Compound; System; Functional; Remark; Result
amorphous HfO2 with 6.7 OH per nm², then modified (OH replaced by Br: 6.7 per nm²); recoil ejection of HfBr2 from the surface, kick along the outward normal to the group HfBr2 as a whole, which has 2 Hf-O and 1 Hf-Br bonds to the surface and whose Hf lies 2.07 Å below the highest atom, 1.19 nm² cell at 0 K, one trajectory after a recoil of 11.31 eV, the departing fragment being the kicked atoms with any ligands that hung on them, less any that have broken away; r²SCAN molecular dynamics; "may be off, as the trajectory didn't conserve energy well; a learned potential made the glass"; "sphere-integrated spin magnetization of the escaping fragment at 23.04 fs 0.00 μ_B; sphere-integrated spin magnetization of the escaping fragment at 43.92 fs 0.00 μ_B; sphere-integrated spin magnetization of the escaping fragment at 67.82 fs 0.00 μ_B; sphere-integrated spin magnetization of the escaping fragment at 94.31 fs 0.00 μ_B; sphere-integrated spin magnetization of the escaping fragment at 124.06 fs 0.00 μ_B; sphere-integrated spin magnetization of the escaping fragment at 158.27 fs 0.00 μ_B"
a-SiO₂ with surface Si–CH₃ groups (4.1 nm⁻²); recoil ejection of Si(CH3) from the surface, single trajectory, 30.63 eV kick to the whole Si(CH₃) group along the outward normal (3 Si-O surface bonds, Si 2.25 Å below the topmost atom), 1.45 nm² cell at 0 K, fragment taken as the kicked atoms with the ligands they carried, less any lost on the way; r²SCAN molecular dynamics; a learned potential made the glass; "sphere-integrated spin magnetization of the escaping fragment at 4.61 fs 0.00 μ_B; sphere-integrated spin magnetization of the escaping fragment at 9.22 fs 0.00 μ_B; sphere-integrated spin magnetization of the escaping fragment at 13.86 fs 0.00 μ_B; sphere-integrated spin magnetization of the escaping fragment at 19.49 fs 0.26 μ_B; sphere-integrated spin magnetization of the escaping fragment at 25.76 fs 0.39 μ_B; sphere-integrated spin magnetization of the escaping fragment at 33.51 fs 0.44 μ_B"